{"compound": "CaPt3Ge", "space_group": "P4mm", "method": "DFT (r2SCAN)", "density [g/cm3]": 12.53, "formation energy ΔEcp relative to the most competing phases [meV per atom]": -17, "cohesive energy [eV per atom]": 5.44, "DOS at the Fermi level [per eV per atom]": 0.23}
{"compound": "ScMg2Zn", "space_group": "F-43m", "method": "DFT (r2SCAN)", "bulk modulus B [GPa]": 57}
{"compound": "orthorhombic Sr2Si", "space_group": "Pnma", "method": "strained cells' stresses (r2SCAN)", "longitudinal elastic constant supplied to AMSET [GPa]": 56}
{"compound": "orthorhombic Nd4SbTe3", "space_group": "No. 65", "method": "r2SCAN+rVV10", "weighted surface energy of the Wulff shape [J/m²]": 0.62, "ECS flatness": 1, "elongation of the Wulff shape": 1.05, "sphericity of the equilibrium crystal shape": 0.81, "ΔEf (5 nm particle) [eV per atom]": -1.477}
{"compound": "hexagonal Co3Ni", "space_group": "No. 194", "method": "DFT (r2SCAN)", "average volume per atom [Å³/atom]": 11}
{"compound": "rhombohedral MgAg3In3", "space_group": "No. 160", "system": "(01-18) surface", "method": "DFT (r2SCAN)", "surface energy per unit area [J/m²]": 0.6}
{"compound": "Bi6NpO12", "space_group": "R-3", "method": "DFT (r2SCAN)", "average volume per atom [Å³/atom]": 16}
{"compound": "Cu2BeGeTe4", "space_group": "I-4", "method": "Boltzmann equation in r2SCAN+rVV10", "r2SCAN BTE coherent share of κ_lat at 300 K [%]": 0.46, "ratio of maximum to minimum directional lattice thermal conductivity at 300 K from the Boltzmann transport equation with the r2SCAN functional": 1.08, "lattice contribution to the thermal conductivity along the least conducting axis at 300 K, calculated by solving the BTE with the r²SCAN functional [W/mK]": 12.02, "mean fractional phonon linewidth at T = 300 K from r²SCAN Boltzmann transport calculations [%]": 0.95, "average lattice thermal conductivity at 300 K from the Boltzmann transport equation with r2SCAN [W/mK]": 12.65, "average κ_lat (r2SCAN+vdW, 300 K, grain size 20 nm) [W/mK]": 2.37}
{"compound": "monoclinic CaNbO4", "space_group": "No. 14", "method": "HSE06, of the electrons alone, at long wavelengths", "birefringence": 0.128, "refractive index": 2.008}
{"compound": "trigonal InSn2Te3", "space_group": "No. 164", "method": "DFT-PBEsol", "ΔHf [eV per atom]": -0.3}
{"compound": "Tb10In3Bi3", "space_group": "P-62m", "method": "r2SCAN+rVV10", "density [g/cm3]": 9.14, "formation energy ΔEcp relative to the most competing phases [meV per atom]": -16, "DOS at the Fermi level [per eV per atom]": 0.49}
{"compound": "H-LaBO3", "space_group": "P21/m", "method": "Boltzmann equation in r2SCAN", "r2SCAN BTE coherent share of κ_lat at 300 K [%]": 14.67, "ratio of maximum to minimum directional lattice thermal conductivity at 300 K from the Boltzmann transport equation with the r2SCAN functional": 1.80, "lattice contribution to the thermal conductivity along the least conducting axis at 300 K, calculated by solving the BTE with the r²SCAN functional [W/mK]": 1.75, "mean fractional phonon linewidth at T = 300 K from r²SCAN Boltzmann transport calculations [%]": 5.68, "r2SCAN direction-averaged lattice thermal conductivity κL at 300 K [W/mK]": 2.48}
{"compound": "LaIrGe2", "space_group": "Cmcm", "system": "(111) surface", "method": "DFT (r2SCAN)", "vacuum work function [eV]": 4.0}
{"compound": "orthorhombic NdB", "space_group": "No. 63", "method": "DFT (r2SCAN)", "1/α at 30.4 nm (TDDFT) [nm]": 30.3, "1/α at 58.4 nm (TDDFT) [nm]": 14.3, "R(30.4 nm) from TDDFT [%]": 1.33, "R(58.4 nm) from TDDFT [%]": 2.83}
{"compound": "tetragonal ordered AgIn0.5Al0.5Se2", "space_group": "No. 82", "method": "AMSET without the carriers' screening of phonons (r2SCAN's bands fitted to HSE06's, with spin-orbit coupling)", "ratio of POP to total scattering rate for holes in the pristine crystal at T = 900 K [%]": 89, "p-type power factor anisotropy at 900 K (AMSET, best-axis peak over worst-axis value at the same doping)": 1.0, "maximum p-type power factor along the best axis at 900 K from AMSET [μW/(cm K²)]": 9.4, "hole conductivity σp from AMSET (10¹⁹ holes/cm³, 900 K) [S/cm]": 5, "hole mobility at p = 10¹⁹ cm⁻³ and 900 K (AMSET) [cm²/Vs]": 3}
{"compound": "tetragonal CaBe2N2", "space_group": "No. 140", "system": "gap: HSE06, wavelength: 589, thickness: 500", "method": "an independent-particle absorption spectrum (r2SCAN, shifted to HSE06's gap)", "calculated absorption onset relative to the band gap [eV]": 0.82, "n at 589 nm": 2.18, "double refraction for 589 nm light": 0.079}